compound	space group	system	functional	result
Y$_{2}$In$_{2}$AlGaN$_{6}$	Pm	-	GGA-PBE	mean distance from the Y site to its 6 nearest neighbours 2.369 Å
Eu$_{3}$CrB$_{7}$	Cmcm	-	PBE+U	lattice constant a 3.473 Å; lattice constant b 16.71 Å; lattice constant c 9.649 Å
RhCo	P3m1	+2.4% biaxial strain in the (0001) plane	GGA-PBE	magnetic moment 0.91 μB per atom
Y$_{2}$InN$_{3}$	Immm	-	PET-OMat-S (machine-learned potential)	volume 14.2 Å³ per atom